First-principles data

Q: What does LAK on r2SCAN geometries give for an In atom (neighbours O at 2.08, 2.16, 2.17, 2.20, 2.25 and 2.32 Å; nearest metal Ga at 2.97 Å; 4.4 Å from the defect) at an O vacancy holding two H (charge +1; as two H on metals; the missing O was bonded to 2 In, 1 Ga and 1 Zn; nearest metals Ga at 2.1 Å, In at 2.2 Å, Zn at 2.3 Å, In at 2.5 Å and Zn at 3.2 Å) in amorphous InGaZnO4 (remark: a learned potential made the glass; the structure isn't a minimum in HSE06; this form is never the stable one in HSE06)?
A: The s-orbital spin population in the atom's PAW sphere is -0.002 electrons, the p spin population ρp inside the atom's PAW sphere is 0.003 electrons and the on-site d spin population (PAW sphere) is 0.005 electrons.